{"compound": "IrCu₃", "space_group": "P4/nmm, no. 129", "method": "r2SCAN", "interband ε2 (3 eV)": 11, "interband ε2 (5 eV)": 5.8}